With r2SCAN meta-GGA, we obtain for Zn3Mn3Se2Te4 in P3m1 a density of states within about 0.4 eV of the Fermi level of 0.104 states/eV per atom, a spin polarisation near the Fermi level of -64.33 % and a largest spin moment on one atom of 4.424 μB. Calculations on GeSc2Te4 in I-4 with HSE06 hybrid DFT yield a formation energy of -0.77 eV/atom. Calculations on LaPtAlGe in Cmcm, no. 63 with SevenNet-l3i5 (machine-learned potential) yield a volume of 21.3 Å³/atom. With GGA-PBEsol, we obtain for alpha-quartz SiO2 in P3221, no. 154 ([0001]–[11-20] shear strain: +3%) (remark: doubtful) a hole mass (harmonic mean over directions) of 3.962 m_e.